Computed values

TaCuO3 in No. 12 / r2SCAN+D3(BJ)-ATM / average volume per atom 13.5 A^3/atom